Computed values

[the Boltzmann equation for a metal (r2SCAN, scaled by Ziman's formula, with PBEsol's spin-orbit correction)] CaY3Pt2 [Pmc21]: phonon-limited resistivity at 77 K from the Ziman formula (r2SCAN, including any spin-orbit correction) = 52.41 μΩ cm